Calculated properties

Task: estimate the r²SCAN result for an nitrogen vacancy in an O-rich TiN(001)/a-ZrO2/TiN(001) stack (5.2 additional O per nm²) (depth in electrode 4.3 Å (from interface 1), coordination 6 Ti, sheet density 8.6×10¹³ cm⁻²) (remark: one site in one model).
Answer: nearest Ti-Ti distance spanning the vacancy 3.05 Å

Task: estimate the r²SCAN result for an N vacancy in a stack of amorphous Al2O3 between TiN(001) electrodes with 5.2 more O per nm² (4.3 Å inside the electrode from interface 1, at a site bonded to 6 Ti, 8.6×10¹³ per cm²) (remark: one site in one model).
Answer: nearest Ti-Ti distance spanning the vacancy 3.05 Å

Q: What does r²SCAN give for an N vacancy in a stack of monoclinic HfO2(010) between TiN(001) electrodes with 7.5 more O per nm² (in the interfacial atomic layer of the electrode at interface 1, 5 Ti nearest neighbours, areal density 9.4×10¹³ cm⁻²) (remark: one site in one model; the defect moves or rebonds away from this site)?
A: The nearest Ti-Ti distance spanning the vacancy is 3.03 Å.